{"compound": "vacancy-ordered double perovskite Cs2TeCl6", "system": "(111) surface plane, 18.1 Å film", "method": "PBE0@PBE", "ionization potential [eV]": 6.91}
{"compound": "trigonal In3GaPAs3", "space_group": "P3m1, No. 156", "system": "(11-20) surface plane, 6.3 Å film", "method": "r²SCAN+D4", "ionization potential [eV]": 5.50}
{"compound": "monoclinic In3Se2S2", "space_group": "C2/m, No. 12", "system": "(010) surface plane, 7.7 Å film", "method": "TASK", "ionization potential [eV]": 6.13}
{"compound": "rhombohedral Ca2NBr", "space_group": "R-3m, No. 166", "system": "(11-20) surface plane, 7.3 Å film", "method": "DFT (PBEsol)", "ionization potential [eV]": 3.10}
{"compound": "monoclinic CuSnSbSe3", "space_group": "P21/m, No. 11", "system": "(010) surface plane, 10.0 Å film", "method": "DFT (r2SCAN)", "ionization potential [eV]": 4.92}
{"compound": "monoclinic Ca5MgS6", "space_group": "C2/m, No. 12", "system": "(010) surface plane, 5.9 Å film", "method": "hybrid DFT (HSE06)", "ionization potential [eV]": 4.50}
{"compound": "CaTlI3", "system": "Pb substituting for Tl in a sheet, 1 in 6", "method": "DFT (LDA)", "ionization potential [eV]": 3.84}
{"compound": "triclinic NbSe2Cl2", "space_group": "P-1, No. 2", "system": "nanosheet, 2 layers", "method": "vdW-DF3-opt1", "ionization potential [eV]": 5.39}
{"compound": "KMnCl3", "space_group": "P4/mbm", "system": "(100) surface, 3.4 Å film", "method": "DFT (PBEsol)", "remark": "not the ground state", "ionization potential [eV]": 4.58}
{"compound": "MgCd2O3", "space_group": "Cmc21", "system": "(100) surface, 15.8 Å film", "method": "r²SCAN+D3(BJ)", "ionization potential [eV]": 6.01}
{"compound": "monoclinic InAlPAs", "space_group": "Cm, No. 8", "system": "(010) surface plane, 6.1 Å film", "method": "DFT (PBEsol)", "ionization potential [eV]": 5.31}
{"compound": "SrCaCu2As2", "space_group": "P-3m1", "system": "(11-20) surface, 6.3 Å film", "method": "hybrid DFT (HSE06)", "ionization potential [eV]": 4.29}
{"compound": "HfSn4S9Se", "system": "nanosheet", "method": "MVS", "ionization potential [eV]": 6.85}
{"compound": "LiVF6", "space_group": "C2/m", "system": "(100) surface, 11.3 Å film", "method": "DFT (LDA)", "ionization potential [eV]": 10.00}
{"compound": "monoclinic Sb4Se3Te3", "space_group": "Cm, No. 8", "system": "nanosheet, 1 layer", "method": "r²SCAN+D3(BJ)", "remark": "doubtful", "ionization potential [eV]": 5.27}
{"compound": "rhombohedral Bi2Te3", "space_group": "R3m, No. 160", "system": "nanosheet, 1 layer", "method": "r²SCAN+D3(BJ)", "ionization potential [eV]": 5.55, "experiment": "Bi2Te3 (R-3m): ionisation energy = 5.3 eV (photoemission threshold)"}
{"compound": "InP", "system": "thin film exposing the (100) face, about 14 Å thick, with N for the outermost P", "method": "DFT (r2SCAN)", "ionization potential [eV]": 5.02}
{"compound": "tetragonal La2PtN2", "space_group": "I4/mmm, No. 139", "system": "(110) surface plane, 10.5 Å film", "method": "hybrid DFT (HSE06)", "ionization potential [eV]": 3.06}
{"compound": "rhombohedral Al5P2Sb3", "space_group": "R3m, No. 160", "system": "(11-20) surface plane, 4.2 Å film", "method": "HSE03", "ionization potential [eV]": 5.83}
{"compound": "CrSeBr", "system": "nanosheet", "method": "DFT (PBEsol)", "ionization potential [eV]": 5.68}
{"compound": "PtSnMoS6", "space_group": "P312", "system": "sheet, 1 layer", "method": "DFT (r2SCAN)", "remark": "doubtful: the cells may differ in a second way, such as a distortion that only some of them made, so their differences needn't come from the stated change", "ionization potential [eV]": 6.02}
{"compound": "WMo4S4Se6", "system": "sheet", "method": "DFT (r2SCAN)", "remark": "doubtful", "ionization potential [eV]": 5.87}
{"compound": "B-Ta2O5", "system": "(001) surface plane, 13.4 Å film", "method": "LAK", "ionization potential [eV]": 8.81}
{"compound": "CaHe2ZrF6", "space_group": "Fm-3m", "system": "(110) surface, 6.0 Å film", "method": "HSE12", "ionization potential [eV]": 11.09}